Computed values

Calculations on a 6-atom cobalt cluster on the α-cristobalite SiO2(101) surface functionalized with 4.9 NH2 groups per nm² (minimum-energy configuration found, non-reacted with the surface) with rev-vdW-DF2 (remark: the same calculation in r2SCAN+rVV10 missed its lab check; may include a change of the surface itself; rests on an intact structure that is metastable against reacting with the surface; a cluster changed between flat and heaped in this method; the surface is metastable, as it has a lower form; the flat form isn't level) yield an energy to split into adsorbed clusters of 4 and 2 atoms of 3.33 eV. With rev-vdW-DF2, we obtain for the Mn_6 cluster on the clean wurtzite ZnO(10-10) surface (minimum-energy configuration found, non-reacted with the surface) (remark: the same calculation in r2SCAN+rVV10 missed its lab check; a larger cell may hold a lower, longer shape; rests on an intact structure that is metastable against reacting with the surface) an energy to split into adsorbed clusters of 4 and 2 atoms of 0.03 eV and an energy to split into adsorbed clusters of 3 and 3 atoms of 0.76 eV.